{"compound": "AuCuSb2", "space_group": "Amm2", "method": "DFT (LDA)", "computed energy band gap [eV]": 0.00}
{"compound": "PbGe5SiC", "space_group": "Pmm2", "method": "HISS+SOC", "computed energy band gap [eV]": 0.00}
{"compound": "MgCl2", "space_group": "I-42d", "method": "DD-r2SCANH", "computed energy band gap [eV]": 9.32, "experimental value": "MgCl2 (R-3m): band gap = 9.2 eV"}
{"compound": "Mo2RuIr5Al4", "space_group": "I4/mmm", "system": "+1.6% axial strain along [100] at fixed cross-section", "method": "DFT-HSE06", "computed energy band gap [eV]": 0.00}
{"compound": "Te4As3PI4", "space_group": "P3m1", "method": "SCAN+rVV10", "computed energy band gap [eV]": 1.04}
{"compound": "MnRu2Sn", "space_group": "P4/mmm", "method": "DFT-HSE06", "computed energy band gap [eV]": 0.00}
{"compound": "Li2HfCl6", "space_group": "R-3", "method": "DFT (LDA)", "computed energy band gap [eV]": 4.01}
{"compound": "HfS2", "space_group": "R-3m", "method": "HSE06+D3(BJ)", "computed energy band gap [eV]": 1.77, "experimental value": "HfS2 (C6): band gap = 1.96 eV (indirect)"}
{"compound": "InAl5AsSb5", "space_group": "P3m1", "system": "+3% biaxial strain in the (11-20) plane, other dimensions held", "method": "PBEsol+D3", "remark": "doubtful: the gap is so narrow that the bands may be crossed or inverted", "computed energy band gap [eV]": 0.14}
{"compound": "Cu3Al", "space_group": "P4/mmm", "method": "WC", "computed energy band gap [eV]": 0.00}
{"compound": "RhClI2", "space_group": "C2/m", "method": "SCAN+rVV10", "computed energy band gap [eV]": 1.16}
{"compound": "Gd3GaC", "space_group": "Pm-3m", "method": "HSE03", "computed energy band gap [eV]": 0.00}
{"compound": "La4Cu3Ge", "space_group": "Pmm2", "system": "under biaxial strain of +2.4% in the (001) plane", "method": "HISS", "computed energy band gap [eV]": 0.00}
{"compound": "Cs2AuCl", "space_group": "P4/mmm", "method": "WC", "computed energy band gap [eV]": 2.17}
{"compound": "Pd4AuSn", "space_group": "C2/m", "system": "+1.5% axial strain along [001] at fixed cross-section", "method": "HSEsol", "computed energy band gap [eV]": 0.00}
{"compound": "Ga4NAs3", "space_group": "Pmm2", "method": "DFT-PBEsol", "computed energy band gap [eV]": 0.00}
{"compound": "Pt2AgAu5", "space_group": "I4/mmm", "method": "r2SCAN+rVV10", "computed energy band gap [eV]": 0.00}
{"compound": "ScInN2", "space_group": "R-3m", "system": "+0.75% biaxial strain in the (0001) plane", "method": "DFT-HSE06", "computed energy band gap [eV]": 2.23}
{"compound": "CsMg4Bi3", "space_group": "P4/mmm", "method": "DFT-HSE06", "computed energy band gap [eV]": 1.14}
{"compound": "CoZnSi", "space_group": "P21/m", "system": "on the lattice of CoAlSi", "method": "DFT-r2SCAN", "computed energy band gap [eV]": 0.00}
{"compound": "B4 ZnO", "system": "-1% strain applied along the [1-100] axis", "method": "DFT-HSE06", "computed energy band gap [eV]": 2.34, "experimental value": "unstrained ZnO (P63mc): band gap = 3.4 eV (298 K)"}
{"compound": "BaCaC4N4S4", "space_group": "C2", "method": "DSH", "computed energy band gap [eV]": 6.22}
{"compound": "K2NiF4-type Ba2SnO4", "system": "-0.5% strain applied along the [001] axis", "method": "DFT-HSE06", "computed energy band gap [eV]": 4.45}
{"compound": "In3Al3P2As4", "space_group": "P3m1", "method": "B1WC", "computed energy band gap [eV]": 1.51}
{"compound": "SnGeSSe3", "space_group": "P3m1", "method": "sX-LDA", "computed energy band gap [eV]": 0.38}
{"compound": "CuSiSO2", "space_group": "Pmc2_1", "system": "under 1 GPa", "method": "r2SCAN+rVV10", "computed energy band gap [eV]": 0.00}
{"compound": "TiPtSi", "space_group": "F-43m", "system": "under biaxial strain of -0.5% in the (001) plane", "method": "DFT-HSE06", "computed energy band gap [eV]": 1.59}
{"compound": "ScGa2AlO6", "space_group": "R-3", "method": "GW (G0W0@HSE06)", "computed energy band gap [eV]": 6.60}
{"compound": "ZnAl2SnN4", "space_group": "I-4", "method": "HISS", "computed energy band gap [eV]": 3.86}
{"compound": "Sr6PtAg", "space_group": "Amm2", "method": "AM05", "computed energy band gap [eV]": 0.00}
{"compound": "Au2Al2SSe3", "space_group": "C2", "method": "DFT-HSE06", "computed energy band gap [eV]": 2.74}
{"compound": "TiVMo6", "space_group": "P4/mmm", "method": "r2SCAN+SOC", "computed energy band gap [eV]": 0.00}